First-principles data

| compound | symmetry | case | theory | largest atomic shift in the host crystal [Å] |
|---|---|---|---|---|
| C4 Si3 Ta1 | P3m1, #156 | neutral C self-interstitial (C<sub>i</sub>), supercell size: 32 atoms | GGA-PBE | 0.361 |
| tantalum titanium silicide TaTi<sub>3</sub>Si<sub>4</sub> | Pmmm, #47 | neutral N interstitial defect (N<sub>i</sub>), supercell size: 32 atoms | r²SCAN | 0.252 |
| ordered Sc<sub>0.5</sub>Ga<sub>0.5</sub>N | Cm, #8 | neutral O interstitial defect (O<sub>i</sub>), (11-20)-oriented, in-plane biaxial strain of +1%, supercell size 32 atoms | GGA-PBE | 0.608 |
| Ge1 Si2 | P-3m1, #164 | neutral Si self-interstitial (Si<sub>i</sub>), supercell size: 24 atoms | GGA-PBEsol | 2.404 |
| cubic scandium mononitride | - | neutral F interstitial defect (F<sub>i</sub>), supercell size: 32 atoms | GGA-PBE | 0.284 |
| copper indium oxide CuIn<sub>2</sub>O<sub>4</sub> | I4<sub>1</sub>/amd, #141 | neutral Li interstitial defect (Li<sub>i</sub>), supercell size: 28 atoms | GGA-PBEsol | 0.554 |
| ordered Sc<sub>0.5</sub>In<sub>0.5</sub>N | P4/mmm, #123 | neutral O interstitial defect (O<sub>i</sub>), supercell size: 32 atoms | GGA-PBEsol | 0.519 |
| Mg2Si | Fm-3m | neutral O interstitial, 24-atom cell | r²SCAN | 0.345 |
| AlB2-type HfB2 | P6/mmm | neutral H interstitial, 24-atom cell | GGA-PBEsol | 0.048 |
| thortveitite-type yttrium pyrosilicate | - | neutral Y self-interstitial (Y<sub>i</sub>), supercell size: 33 atoms | GGA-PBEsol | 0.683 |
| ordered W<sub>0.75</sub>Mo<sub>0.25</sub>O<sub>3</sub> | P4, #75 | neutral missing O atom (v<sub>O</sub>) (site 3 of 6), supercell size: 32 atoms | GGA-PBEsol | 0.532 |
| fcc nickel | - | neutral N interstitial defect (N<sub>i</sub>), supercell size: 27 atoms | GGA-PBEsol | 0.075 |